DFT results

Q: What does HSEsol give for Au2InBi (P-6m2) (remark: doubtful)?
A: The energy of mixing from AuBi and AuIn in the P63/mmc structure is 6.033 meV/atom.